Y2RuCo in Fm-3m, cubic by r2SCAN meta-GGA => formation energy -0.16 eV/atom
Ba2LaRuO6 in Fm-3m, cubic by SOGGA (remark: not the ground state; doubtful: it includes the strain energy of another functional's geometry) => formation energy -2.43 eV/atom
Pb3Sn3S4TeSe in Cm, monoclinic by DFT (PBEsol) => formation energy -0.47 eV/atom
Y5PtS4 in I4/mmm, tetragonal by DFT (PBEsol) => formation energy -1.92 eV/atom
Cd2Ge2PBi2As in C2 by r2SCAN meta-GGA (remark: doubtful: it includes the strain energy of another functional's geometry) => formation energy 0.04 eV/atom
ZrNb2MoN4 in P3m1, trigonal by DFT-LDA (remark: doubtful: it includes the strain energy of another functional's geometry) => formation energy -1.63 eV/atom
Mg2GaPN4 in Pmn21 by r2SCAN meta-GGA => formation energy -0.97 eV/atom
Ta2Ti3NbMo10 in Amm2 by r2SCAN meta-GGA => formation energy -0.11 eV/atom